[r2SCAN] Pt3Au8 (C2/m): electronic density of states near the Fermi level (within about 0.4 eV) = 0.327 states/eV per atom
[r2SCAN] Cr₃Pt₁₃ (Amm2, No. 38) (remark: not the ground state): electronic density of states near the Fermi level (within about 0.4 eV) = 1.059 states/eV per atom, spin polarization P close to the Fermi level = 44.54 %, maximum atom-resolved spin moment = 3.163 Bohr magnetons
[MS-B86bl] InB₅N₄P₂ (P-6m2, No. 187): electronic density of states near the Fermi level (within about 0.4 eV) = 0.134 states/eV per atom
[HSE06] ordered Zr₀.₇₅Hf₀.₂₅Se₀.₅Te₁.₅ (P2/m, No. 10), +1.2% equibiaxial strain in (010): electronic density of states near the Fermi level (within about 0.4 eV) = 0.113 states/eV per atom
[rev-vdW-DF2] HfMo₃Se₂Te₆ (P3m1, No. 156), uniaxial strain ∥ [0001]: +1.2%: electronic density of states near the Fermi level (within about 0.4 eV) = 0.289 states/eV per atom
[r2SCAN] Ni₅Cu₇ (P3m1, No. 156), +1.2% equibiaxial strain in (0001): electronic density of states near the Fermi level (within about 0.4 eV) = 0.734 states/eV per atom, maximum atom-resolved spin moment = 0.672 Bohr magnetons
[PBEsol] Fe5BSi2 (I4/mcm): electronic density of states near the Fermi level (within about 0.4 eV) = 0.928 states/eV per atom, spin polarization P close to the Fermi level = -32.50 %, arithmetic mean of the Voigt and Reuss shear moduli = 121.0 GPa, modulus of elasticity (Hill average) = 305.0 GPa, elastic tensor component C11 = 419.7 GPa, elastic tensor component C12 = 136.1 GPa
[WC] LiTiPtGa (P-43m): electronic density of states near the Fermi level (within about 0.4 eV) = 0.438 states/eV per atom, energy relative to the F-43m ordering = 250.5 meV/atom
[HSE06] Ta₅VCo₁₀ (Immm, No. 71): electronic density of states near the Fermi level (within about 0.4 eV) = 0.338 states/eV per atom, spin polarization P close to the Fermi level = 29.92 %, maximum atom-resolved spin moment = 1.403 Bohr magnetons
[r2SCAN] PtNiGe₂ (Pm, No. 6), -2.4% equibiaxial strain in (100): electronic density of states near the Fermi level (within about 0.4 eV) = 0.322 states/eV per atom, elastic strain energy = 13.71 meV/atom, average in-plane stress (σ_xx + σ_yy)/2 (tensile > 0) = -5.991 GPa
[PBEsol] Ta₄V₂Ge₅ (Ibam, No. 72): electronic density of states near the Fermi level (within about 0.4 eV) = 0.578 states/eV per atom
[rVV10] Hf₃TaSe₈ (P-3m1, No. 164): electronic density of states near the Fermi level (within about 0.4 eV) = 0.259 states/eV per atom